Crystal  System  Method  Remark  Result
Zn in place of one Ru atom 4.6 Å below the Ru(10-10) surface  -  BEEF-vdW on rescaled rev-vdW-DF2 geometries  the same calculation in rev-vdW-DF2 missed its lab check on pure metals  substitution energy (Zn taken from solid Zn, Ru returned to solid Ru) 0.44 eV
Si-terminated (021) surface of C49-TiSi₂ containing one O-on-Ti point defect at a depth of 1.3 Å  axes a < c < b, O relaxes off the site  BEEF-vdW on rescaled rev-vdW-DF2 geometries  the same calculation in rev-vdW-DF2 missed its lab check on pure metals; the real surface would probably be partly covered by its own adatoms  substitution energy (O taken from gaseous H2O minus H2, Ti returned to solid Ti) 1.87 eV; segregation energy (from the like site 4.5 Å deep, negative if this site is favored) -1.75 eV
Cu in place of one Co atom in the top plane of the Co/Si-terminated CoSi2(110) surface  -  BEEF-vdW on rescaled rev-vdW-DF2 geometries  the same calculation in rev-vdW-DF2 missed its lab check on pure metals  substitution energy (Cu taken from solid Cu, Co returned to ferromagnetic solid Co) 0.63 eV; segregation energy (from the like site 3.8 Å deep, negative if this site is favored) -0.83 eV
Ni/Si-terminated NiSi(111) with one Si atom 2.5 Å below the surface replaced by F  b < a < c setting  BEEF-vdW on rescaled rev-vdW-DF2 geometries  the same calculation in rev-vdW-DF2 missed its lab check on pure metals  substitution energy (F taken from gaseous HF minus ½ H2, Si returned to solid Si) 2.71 eV; segregation energy (from the like site 4.9 Å deep, negative if this site is favored) 0.10 eV
substitutional Ag atom in the top layer of Mo(110)  -  rev-vdW-DF2  this method missed its lab check on pure metals  substitution energy (Ag taken from solid Ag, Mo returned to solid Mo) 0.18 eV; segregation energy (from the like site 4.4 Å deep, negative if this site is favored) -1.67 eV
Zn on Ta's site in amorphous Ta50Si20N30  mean over sites  PBEsol on r2SCAN geometries  not checked against measurements; a learned potential made the glass  substitution energy (against bulk Zn and bulk Ta) 1.68 eV
Sn_Al in Al₃Ti(110) (Al termination, depth 5.4 Å)  -  RPBE on rescaled rev-vdW-DF2 geometries  the same calculation in rev-vdW-DF2 missed its lab check on pure metals  substitution energy (Sn taken from solid α-Sn, Al returned to solid Al) 0.52 eV
Ni-terminated δ-Ni₂Si(100) with Ta substituted for one Si atom 3.1 Å below the surface  b < a < c setting  rev-vdW-DF2  this method missed its lab check on pure metals; the clean slab may be magnetic  substitution energy (Ta taken from solid Ta, Si returned to solid Si) 1.56 eV
substitutional Ru on the Pd site in amorphous Pd₈₀Si₂₀  site-averaged  DFT-r2SCAN  not checked against measurements; a learned potential made the glass  substitution energy (against bulk Ru and bulk Pd) 1.23 eV
bromine incorporated substitutionally at one lattice site 1.9 Å into ferromagnetic cobalt from its (0001) surface  -  RPBE on rescaled rev-vdW-DF2 geometries  the same calculation in rev-vdW-DF2 missed its lab check on pure metals  substitution energy (Br taken from gaseous HBr minus ½ H2, Co returned to ferromagnetic solid Co) 3.90 eV; segregation energy (from the like site 4.0 Å deep, negative if this site is favored) 0.25 eV
substitutional F at a site 2.2 Å below the W(110) surface  -  r2SCAN+rVV10 on rescaled rev-vdW-DF2 geometries  the same calculation in rev-vdW-DF2 missed its lab check on pure metals  substitution energy (F taken from gaseous HF minus ½ H2, W returned to solid W) 4.41 eV; segregation energy (from the like site 4.4 Å deep, negative if this site is favored) -0.51 eV
Al/Sc-terminated (111) face of Al₃Sc with one antimony atom substituted at a top-layer aluminum site  -  RPBE on rescaled rev-vdW-DF2 geometries  the same calculation in rev-vdW-DF2 missed its lab check on pure metals  substitution energy (Sb taken from gaseous SbH3 minus 3/2 H2, Al returned to solid Al) -1.88 eV; segregation energy (from the like site 4.9 Å deep, negative if this site is favored) -1.40 eV
substitutional Mo atom in the top layer of Ir(100)  -  rev-vdW-DF2  this method missed its lab check on pure metals; the real surface reconstructs, unlike this one  substitution energy (Mo taken from solid Mo, Ir returned to solid Ir) -0.52 eV; segregation energy (from the like site 3.8 Å deep, negative if this site is favored) 0.45 eV
Pt_Al in Al₃Ta(110) (Al termination, depth 1.1 Å)  -  RPBE on rescaled rev-vdW-DF2 geometries  the same calculation in rev-vdW-DF2 missed its lab check on pure metals  substitution energy (Pt taken from solid Pt, Al returned to solid Al) -0.71 eV; segregation energy (from the like site 4.0 Å deep, negative if this site is favored) -0.65 eV
Ge replacing one Rh atom at a depth of 0.5 Å in Si-terminated RhSi(011) (MnP structure)  b < a < c setting, Ge relaxes off-site  BEEF-vdW on rescaled rev-vdW-DF2 geometries  the same calculation in rev-vdW-DF2 missed its lab check on pure metals; metastable, as the impurity lies lower away from the site  substitution energy (Ge taken from solid Ge, Rh returned to solid Rh) 1.69 eV
N in place of one W atom 5.1 Å below the Si-terminated tetragonal WSi2(112) surface  N relaxes off the site  rev-vdW-DF2  this method missed its lab check on pure metals  substitution energy (N taken from gaseous NH3 minus 3/2 H2, W returned to solid W) 4.31 eV
substitutional Ag atom in the top layer of Cu(111)  -  BEEF-vdW on rescaled rev-vdW-DF2 geometries  the same calculation in rev-vdW-DF2 missed its lab check on pure metals  substitution energy (Ag taken from solid Ag, Cu returned to solid Cu) 0.00 eV; segregation energy (from the like site 4.1 Å deep, negative if this site is favored) -0.47 eV
Ge occupying a single Al vacancy 2.7 Å below the γ-TiAl(110) surface with Al termination  Miller indices refer to the four-atom cell  r2SCAN+rVV10 on rescaled rev-vdW-DF2 geometries  the same calculation in rev-vdW-DF2 missed its lab check on pure metals; the slab may have a lower magnetic state  substitution energy (Ge taken from solid Ge, Al returned to solid Al) -0.22 eV; segregation energy (from the like site 5.5 Å deep, negative if this site is favored) 0.08 eV
substitutional Zr atom in the top layer of Rh(111)  -  RPBE on rescaled rev-vdW-DF2 geometries  the same calculation in rev-vdW-DF2 missed its lab check on pure metals  substitution energy (Zr taken from solid Zr, Rh returned to solid Rh) -2.36 eV; segregation energy (from the like site 4.3 Å deep, negative if this site is favored) -0.27 eV
W substituting for one Nb atom at a depth of 0.7 Å in Si-terminated NbSi₂(101̄2)  -  r2SCAN+rVV10 on rescaled rev-vdW-DF2 geometries  the same calculation in rev-vdW-DF2 missed its lab check on pure metals  substitution energy (W taken from solid W, Nb returned to solid Nb) 0.65 eV; segregation energy (from the like site 4.1 Å deep, negative if this site is favored) -0.14 eV
Ti in place of one Si atom 0.4 Å below the Si-terminated TaSi2(10-12) surface  -  rev-vdW-DF2  this method missed its lab check on pure metals  substitution energy (Ti taken from solid Ti, Si returned to solid Si) 0.92 eV; segregation energy (from the like site 4.2 Å deep, negative if this site is favored) 0.00 eV
substitutional Hf at a site 2.2 Å below the Nb(110) surface  -  r2SCAN+rVV10 on rescaled rev-vdW-DF2 geometries  the same calculation in rev-vdW-DF2 missed its lab check on pure metals  substitution energy (Hf taken from solid Hf, Nb returned to solid Nb) 0.25 eV; segregation energy (from the like site 4.6 Å deep, negative if this site is favored) 0.01 eV
substitutional Sn on the Cu site in amorphous Cu₅₀Ta₅₀  site-averaged  DFT-r2SCAN  not checked against measurements; a learned potential made the glass; only 2 sites gave a value  substitution energy (against bulk Sn and bulk Cu) 0.19 eV
As in place of one Si atom in the top plane of the Mo/Si-terminated tetragonal MoSi2(110) surface  -  BEEF-vdW on rescaled rev-vdW-DF2 geometries  the same calculation in rev-vdW-DF2 missed its lab check on pure metals  substitution energy (As taken from gaseous AsH3 minus 3/2 H2, Si returned to solid Si) -0.57 eV; segregation energy (from the like site 4.5 Å deep, negative if this site is favored) -0.76 eV